Within RPA@r2SCAN, BaCaLaNbO₆ in No. 8 (remark: doubtful: the cell and its end members may not have kept one structure) is found to have a ΔH_mix relative to Ba₂LaNbO₆ (C2/m) and Ca₂LaNbO₆ (C2/m) of 15.03 meV/atom.